Computed values

r²SCAN+rVV10 predicts that SiSeS in No. 65 (300 K) has a median mean free path (MFP) of heat-conducting phonons of 26 nm, a median velocity of the phonons responsible for heat conduction of 3.1 km/s and a median lifetime of heat-carrying phonons of 7.2 ps.

r²SCAN gives BiScO4 in No. 65 a Δa/a_0 in percent at a ΔV/V_0 of 1% of 0.34, a percent change in lattice parameter b per 1% change in volume of 0.47 and a percent c-axis strain at 1% volumetric strain of 0.19.